m-zirconia, Nb_Zr defect, charge -1, spin 1, about C1 symmetry, nucleus: Nb with 7 O at 2.11 to 2.28 Å, part of the defect and with the most spin
functional: hybrid DFT (HSE06)
remark: not checked against measurements; the sign means little, as η is near 1
quadrupole coupling eQVzz/h of ⁹³Nb: 42.6 MHz
field-gradient asymmetry η: 0.92

monoclinic hafnium oxide, Nb_Hf-O_i associate, charge 0, spin 1/2, about C1 symmetry, nucleus: Nb with 7 O at 1.93 to 2.33 Å, part of the defect, 3.66 Å from the atom with the most spin
functional: PBEsol on HSE06 geometries
remark: not checked against measurements; this charge is never the stable one
quadrupole coupling eQVzz/h of ⁹³Nb: -72.6 MHz

rock-salt magnesium oxide, Nb_Mg defect, charge +2, spin 1/2, about D4h symmetry, nucleus: Nb with 6 O at 2.00 to 2.09 Å, part of the defect and with the most spin
functional: r2SCAN on HSE06 geometries
remark: not checked against measurements
quadrupole coupling eQVzz/h of ⁹³Nb: -28.7 MHz